formula; space group; case; theory; mean ²⁹Si isotropic chemical shift δ_iso [ppm]; largest silicon-29 shielding tensor span (σ_33 − σ_11) [ppm]
orthorhombic MgSiN2; Pna21; element: Si; GIPAW in r2SCAN-L, on the structure from r2SCAN; -48; 15